Calculations on the band of the O-H stretch of weakly hydrogen-bonded OH bonded to Si (the lower in wavenumber of 2 such; 2 modes per cell) at the reacting site before the step O-H* + HfI4 → O-HfI3* + HI on α-cristobalite SiO2(101) with a single-silanol density of 4.9 nm⁻² (1.6 nm² cell) with HSE06-D3(BJ) yield a mean length of the stretching bonds of 0.964 Å.